Calculated properties

CCSD(T)//ωB97X-D3(BJ) run on gas-phase dissociative electron attachment e⁻ + Zn(allyl)Me → Zn(allyl) + CH3⁻ (remark: not checked against measurements) finished: minimum energy thermochemically required for the reaction at 0 K = 3.07 eV